At the r2SCAN+rVV10 level, CaTiO3 (perovskite, 8 f.u. cell, 4 Na in place of Ca, 4 Ta in place of Ti) (single stress-free SQS cell, P1, axes a_pc ≤ b_pc ≤ c_pc) (remark: not checked against measurements) shows a unit cell parameter a of 3.835 Å, a lattice parameter b of 3.847 Å, a c-axis length of 3.853 Å and a V_f.u. of 56.82 Å^3.
At the DFT-HSE06 level, Na-doped polar orthorhombic HfO2 (Pca2₁) with Na on 6.25% of cation sites and charge-compensating vacancies on 4.69% of O sites (fully relaxed, single Hf30Na2O61 SQS) (remark: not checked against measurements; the polar phase is strongly distorted) shows an a lattice parameter of 5.219 Å, a lattice constant b of 5.051 Å and a unit-cell parameter c of 5.099 Å.